First-principles data

r2SCAN+rVV10 run on BaAlSbSe4 (P21/m) finished: electrons per atom (filled shells, Ba 5p) = 6.0, band centre from the valence band top (filled shells, Ba 5p) = -12.79 eV, electrons per atom (filled shells, Al 3p) = 1.8, electrons per atom (filled shells, Sb 5s) = 1.9, band centre from the valence band top (filled shells, Sb 5s) = -8.21 eV, electrons per atom (filled shells, Sb 5p) = 2.4
r2SCAN+rVV10 run on SrSb (P-62m) finished: electrons per atom (filled shells, Sb 5s) = 1.8, band centre from the Fermi level (filled shells, Sb 5s) = -8.79 eV, electrons per atom (filled shells, Sb 5p) = 4.4, band centre from the Fermi level (filled shells, Sb 5p) = -1.86 eV
r2SCAN+rVV10 run on C₆H₁₅F₄NS (P-1) finished: electrons per atom (filled shells, S 3p) = 1.9, band centre from the valence band top (filled shells, S 3p) = -6.79 eV, electrons per atom (filled shells, F 2p) = 5.3, band centre from the valence band top (filled shells, F 2p) = -4.86 eV
r2SCAN+rVV10 run on C₁₃H₁₀AgF₃N₄O₃S (P-1) finished: electrons per atom (filled shells, N 2p) = 3.4, band centre from the valence band top (filled shells, N 2p) = -4.68 eV, electrons per atom (filled shells, H 1s) = 0.7, band centre from the valence band top (filled shells, H 1s) = -6.49 eV, electrons per atom (filled shells, S 3p) = 1.4, band centre from the valence band top (filled shells, S 3p) = -6.93 eV
r²SCAN run on LaAg(CO₃)₂ (C2/c) finished: electrons per atom (filled shells, C 2p) = 1.4, band centre from the valence band top (filled shells, C 2p) = -6.51 eV, electrons per atom (filled shells, O 2p) = 4.7, band centre from the valence band top (filled shells, O 2p) = -3.71 eV
r2SCAN+rVV10 run on C₄H₁₀Cl₄MoO₂ (Cc) finished: electrons per atom (filled shells, Mo 4d) = 4.1, band centre from the valence band top (filled shells, Mo 4d) = -3.15 eV, electrons per atom (filled shells, H 1s) = 0.6, band centre from the valence band top (filled shells, H 1s) = -5.73 eV, electrons per atom (filled shells, C 2p) = 2.8, band centre from the valence band top (filled shells, C 2p) = -6.16 eV
r²SCAN run on Co₄Ni₇Rh (P-1) finished: electrons per atom (filled shells, Co 3d) = 7.7, band centre from the Fermi level (filled shells, Co 3d) = -2.97 eV, electrons per atom (filled shells, Ni 3d) = 8.8, band centre from the Fermi level (filled shells, Ni 3d) = -2.36 eV, electrons per atom (filled shells, Rh 4d) = 8.4, band centre from the Fermi level (filled shells, Rh 4d) = -3.35 eV
r²SCAN run on EuNiH₃ (Pm-3m) finished: electrons per atom (filled shells, Eu 5d) = 1.7, band centre from the Fermi level (filled shells, Eu 5d) = -4.75 eV, electrons per atom (filled shells, Eu 4f) = 6.9, band centre from the Fermi level (filled shells, Eu 4f) = -0.24 eV, electrons per atom (filled shells, Ni 3d) = 8.9, band centre from the Fermi level (filled shells, Ni 3d) = -1.99 eV
r²SCAN run on cubic KSbO₃ finished: electrons per atom (filled shells, K 3p) = 6.0, band centre from the valence band top (filled shells, K 3p) = -11.39 eV, electrons per atom (filled shells, Sb 5s) = 0.7, band centre from the valence band top (filled shells, Sb 5s) = -7.71 eV, electrons per atom (filled shells, Sb 5p) = 1.1, band centre from the valence band top (filled shells, Sb 5p) = -4.18 eV
r²SCAN run on GdZn₃N₃ (P6₃/mmc) finished: electrons per atom (filled shells, Gd 5d) = 1.6, band centre from the valence band top (filled shells, Gd 5d) = -3.49 eV, electrons per atom (filled shells, Gd 4f) = 7.1, band centre from the valence band top (filled shells, Gd 4f) = -3.96 eV, electrons per atom (filled shells, Zn 3d) = 10, band centre from the valence band top (filled shells, Zn 3d) = -6.55 eV
r2SCAN+rVV10 run on K2Y2NpSe6 (C2/m) finished: electrons per atom (filled shells, Se 4p) = 4.7, band centre from the valence band top (filled shells, Se 4p) = -1.50 eV
r2SCAN+rVV10 run on C₂H₈NNaO₆P₂ (P-1) finished: electrons per atom (filled shells, C 2p) = 3.2, band centre from the valence band top (filled shells, C 2p) = -4.08 eV, electrons per atom (filled shells, P 3p) = 1.3, band centre from the valence band top (filled shells, P 3p) = -5.01 eV, electrons per atom (filled shells, O 2p) = 5.0, band centre from the valence band top (filled shells, O 2p) = -2.59 eV
r²SCAN run on WRh₅Pt₂ (I4/mmm) finished: electrons per atom (filled shells, W 5d) = 4.6, band centre from the Fermi level (filled shells, W 5d) = -3.72 eV, electrons per atom (filled shells, Rh 4d) = 8.2, band centre from the Fermi level (filled shells, Rh 4d) = -3.15 eV, electrons per atom (filled shells, Pt 5d) = 8.9, band centre from the Fermi level (filled shells, Pt 5d) = -3.53 eV
r²SCAN run on Y₂ZrCo₂ (P4/mbm) finished: electrons per atom (filled shells, Y 4d) = 2.1, band centre from the Fermi level (filled shells, Y 4d) = -1.72 eV, electrons per atom (filled shells, Zr 4d) = 3.1, band centre from the Fermi level (filled shells, Zr 4d) = -1.62 eV, electrons per atom (filled shells, Co 3d) = 7.9, band centre from the Fermi level (filled shells, Co 3d) = -1.86 eV
r2SCAN+U run on Cs₂CuPuI₆ (C2/m) finished: electrons per atom (filled shells, Cs 5p) = 6.0, band centre from the valence band top (filled shells, Cs 5p) = -8.26 eV, electrons per atom (filled shells, Cu 3d) = 9.9, band centre from the valence band top (filled shells, Cu 3d) = -0.86 eV, electrons per atom (filled shells, Pu 6d) = 2.1, electrons per atom (filled shells, Pu 5f) = 5.3
r²SCAN run on La₄Ni₂InGe₄ (C2/m) finished: electrons per atom (filled shells, Ge 4p) = 2.9, band centre from the Fermi level (filled shells, Ge 4p) = -2.33 eV
r²SCAN run on K₂LaNpO₆ (Fm-3m) finished: electrons per atom (filled shells, K 3p) = 6.0, band centre from the valence band top (filled shells, K 3p) = -12.11 eV, electrons per atom (filled shells, La 5d) = 1.1, band centre from the valence band top (filled shells, La 5d) = -2.28 eV, electrons per atom (filled shells, La 4f) = 0.3, band centre from the valence band top (filled shells, La 4f) = -1.30 eV
r²SCAN run on Ba₂PtGa₃ (Pmm2) finished: electrons per atom (filled shells, Ba 5p) = 5.9, band centre from the Fermi level (filled shells, Ba 5p) = -13.62 eV, electrons per atom (filled shells, Pt 5d) = 9.2, band centre from the Fermi level (filled shells, Pt 5d) = -2.97 eV, electrons per atom (filled shells, Ga 4s) = 1.3, band centre from the Fermi level (filled shells, Ga 4s) = -6.18 eV
r2SCAN+rVV10 run on RaSr₂P₂ (P-3m1) finished: electrons per atom (filled shells, P 3p) = 5.0, band centre from the valence band top (filled shells, P 3p) = -0.61 eV
r²SCAN run on Zn₅Ga₇ (C2/m) finished: electrons per atom (filled shells, Zn 3d) = 10, band centre from the Fermi level (filled shells, Zn 3d) = -7.86 eV, electrons per atom (filled shells, Ga 4s) = 1.3, band centre from the Fermi level (filled shells, Ga 4s) = -5.84 eV, electrons per atom (filled shells, Ga 4p) = 2.4, band centre from the Fermi level (filled shells, Ga 4p) = -4.43 eV
r2SCAN+U run on Sr₂FeAmO₆ (Fm-3m) finished: electrons per atom (filled shells, Fe 3d) = 5.6, band centre from the valence band top (filled shells, Fe 3d) = -6.10 eV, electrons per atom (filled shells, Am 6d) = 1.6, band centre from the valence band top (filled shells, Am 6d) = -3.74 eV, electrons per atom (filled shells, Am 5f) = 5.9, band centre from the valence band top (filled shells, Am 5f) = -1.36 eV
r²SCAN run on Hf3ZrBN3 (Pm-3m) finished: electrons per atom (filled shells, N 2p) = 4.1, band centre from the Fermi level (filled shells, N 2p) = -5.16 eV
r²SCAN run on Sc₄CoCu₂Al (R-3m) finished: electrons per atom (filled shells, Sc 3d) = 1.9, band centre from the Fermi level (filled shells, Sc 3d) = -1.80 eV, electrons per atom (filled shells, Co 3d) = 7.9, band centre from the Fermi level (filled shells, Co 3d) = -1.86 eV, electrons per atom (filled shells, Cu 3d) = 9.7, band centre from the Fermi level (filled shells, Cu 3d) = -3.27 eV
r²SCAN run on Sc₂Zn₁₅Al₂ (R-3m) finished: electrons per atom (filled shells, Sc 3d) = 2.4, band centre from the Fermi level (filled shells, Sc 3d) = -1.81 eV, electrons per atom (filled shells, Zn 3d) = 10, band centre from the Fermi level (filled shells, Zn 3d) = -8.12 eV, electrons per atom (filled shells, Al 3p) = 3.3, band centre from the Fermi level (filled shells, Al 3p) = -4.16 eV